## Mo2 Nb1 Si2 V3 [Pmm2], +1.5% strain applied along the [010] axis
HSE06 results
theoretical band-gap energy: 0.00 eV